First-principles data

* protonolysis channel of the gas-phase TaBr5 + (CH3)2NNH2 reaction leading to Ta(CH3N(CH3)NH)Br4 + HBr: ωB97X-D3(BJ) reacting Ta-Br bond length in reactant 1 2.46 Å, Ta–Br Mayer bond order in the first reactant (reacting bond) 1.15, Hirshfeld charge of Ta in the first reactant 0.48 e, length of the reacting H–N bond in the second reactant 1.01 Å, H–N Mayer bond order in the second reactant (reacting bond) 0.99